Simulation summary

Cd5Hg3Te8 in Pm, Pm order with 46% unlike pairs by Stillinger-Weber (force field) → E_rel (reference: Pm ordering, 33% unlike pairs) -0.002 meV/atom